When a B substitutional on C next to a C self-interstitial in 4H-silicon carbide (4H polytype, charge 0, spin 1/2, on the quasi-cubic site of C, about Cs symmetry, nucleus: C with 4 Si at 1.84 to 1.91 Å, 2.62 Å from the atom with the most spin, mean of 2 alike) is calculated with r2SCAN on HSE06 geometries (remark: this charge is never the stable one), the net spin on the atom (in its Voronoi cell) is 0.028 electrons.
We ran PBEsol on HSE06 geometries on a substitutional Al atom next to Fe in an interstitial position in silicon-I (charge 0, spin 3/2, about Cs symmetry, nucleus: Fe with 9 Si at 2.45 to 2.80 Å and 1 Al at 2.46 Å, part of the defect and with the most spin) and found that its net spin on the atom (in its Voronoi cell) is 2.186 electrons.
When a substitutional O atom in cubic diamond (carbon) (charge +1, spin 1/2, about C3v symmetry, nucleus: C with 4 C at 1.53 to 1.55 Å, 2.32 Å from the atom with the most spin, mean of 3 alike) is calculated with r2SCAN on HSE06 geometries, the net spin on the atom (in its Voronoi cell) is 0.039 electrons.
We ran DD-PBE0 on HSE06 geometries on a Si-site vacancy next to H in an interstitial position in alpha-quartz silica (charge +1, spin 1, about C1 symmetry, nucleus: Si with 4 O at 1.57 to 1.80 Å, part of the defect, 3.48 Å from the atom with the most spin) and found that its net spin on the atom (in its Voronoi cell) is 0.000 electrons.
We ran r2SCAN on HSE06 geometries on a N substitutional on O next to H in an interstitial position in baddeleyite (zirconia) (charge +1, spin 1/2, on the O site with 3 Zr at a mean 2.09 Å, about C1 symmetry, nucleus: O with 3 Zr at 2.05 to 2.20 Å, 2.64 Å from the atom with the most spin) (remark: this charge is never the stable one) and found that its net spin on the atom (in its Voronoi cell) is 0.070 electrons.
When a Ge-site vacancy in zinc-blende Si₀.₅Ge₀.₅ (an ordered alloy, charge -3, spin 1/2, about C2v symmetry, nucleus: Ge with 4 Si at 2.40 to 2.43 Å, 6.51 Å from the atom with the most spin, mean of 2 alike) is calculated with DD-PBE0 on HSE06 geometries (remark: a lower, rearranged state exists; the state is in doubt), the net spin on the atom (in its Voronoi cell) is 0.016 electrons.
When Pt on Si's site in β-Si3N4 in P63/m (charge +1, spin 1/2, about Cs symmetry, nucleus: Si with 4 N at 1.72 to 1.75 Å, 2.98 Å from the atom with the most spin, mean of 2 alike) is calculated with hybrid DFT (HSE06), the net spin on the atom (in its Voronoi cell) is 0.003 electrons, the net s spin on the atom (in its PAW sphere) is 0.001 electrons and the net d spin on the atom (in its PAW sphere) is 0.001 electrons.
When an Y substitutional on Hf in m-hafnium oxide (charge 0, spin 1/2, about C1 symmetry, nucleus: Hf with 7 O at 2.05 to 2.25 Å, 3.52 Å from the atom with the most spin) is calculated with r2SCAN on HSE06 geometries (remark: a lower, rearranged state exists), the net spin on the atom (in its Voronoi cell) is -0.003 electrons.
When a vacancy of Y in cubic Y2O3 in Ia-3 (charge +2, spin 3/2, on the Y site with 6 O at a mean 2.28 Å, about C2 symmetry, nucleus: Y with 6 O at 2.18 to 2.62 Å, 4.75 Å from the atom with the most spin, mean of 2 alike) is calculated with DD-PBE0 on HSE06 geometries (remark: the state is in doubt; the ground state is unsure), the net spin on the atom (in its Voronoi cell) is -0.001 electrons.
We ran DD-PBE0 on HSE06 geometries on Ga on Sn's site in rutile SnO2 in P42/mnm (charge +1, spin 1, about C2v symmetry, nucleus: Sn with 6 O at 2.01 to 2.19 Å, 2.19 Å from the atom with the most spin, mean of 2 alike) and found that its net spin on the atom (in its Voronoi cell) is -0.006 electrons.
We ran PBEsol on HSE06 geometries on a Ga-site vacancy in ZB gallium arsenide (charge 0, spin 3/2, about C3v symmetry, nucleus: Ga with 4 As at 2.45 to 2.47 Å, 2.46 Å from the atom with the most spin, mean of 3 alike) (remark: not a gapped ground state in this method) and found that its net spin on the atom (in its Voronoi cell) is 0.025 electrons.
When a Si-site vacancy in hafnon (hafnium silicate) (charge -2, spin 1, about C2 symmetry, nucleus: Hf with 8 O at 1.93 to 2.37 Å, 4.42 Å from the atom with the most spin, mean of 2 alike) is calculated with r2SCAN on HSE06 geometries (remark: this charge is never the stable one), the net spin on the atom (in its Voronoi cell) is 0.003 electrons.
We ran DD-PBE0 on HSE06 geometries on an O-site vacancy next to a Si-site vacancy in orthorhombic disilicon dinitride oxide in Cmc2₁, #36 (charge 0, spin 1, about C1 symmetry, nucleus: Si with 1 O at 1.63 Å and 3 N at 1.69 to 1.74 Å, 1.69 Å from the atom with the most spin, the lower in isotropic coupling's size of 2 such) (remark: the ground state is unsure) and found that its net spin on the atom (in its Voronoi cell) is 0.009 electrons.
We ran PBEsol on HSE06 geometries on a P self-interstitial in zinc-blende indium phosphide (charge 0, spin 1/2, about Cs symmetry, nucleus: P with 4 In at 2.53 to 2.56 Å, 4.93 Å from the atom with the most spin, mean of 2 alike) and found that its net spin on the atom (in its Voronoi cell) is 0.031 electrons.
When a C substitutional on Al next to an O self-interstitial in alpha-alumina (charge +2, spin 1/2, about C1 symmetry, nucleus: Al with 6 O at 1.82 to 2.00 Å, 1.92 Å from the atom with the most spin) is calculated with DD-PBE0 on HSE06 geometries, the net spin on the atom (in its Voronoi cell) is -0.006 electrons.
We ran hybrid DFT (HSE06) on a C substitutional on O next to a F substitutional on O in monoclinic gallium oxide (charge 0, spin 1/2, on the O site with 3 Ga at a mean 1.91 Å and the O site with 3 Ga at a mean 1.87 Å, about C1 symmetry, nucleus: F with 2 Ga at 1.89 to 2.14 Å, part of the defect, 2.99 Å from the atom with the most spin) (remark: this charge is never the stable one) and found that its net spin on the atom (in its Voronoi cell) is 0.005 electrons and its net p spin on the atom (in its PAW sphere) is 0.002 electrons.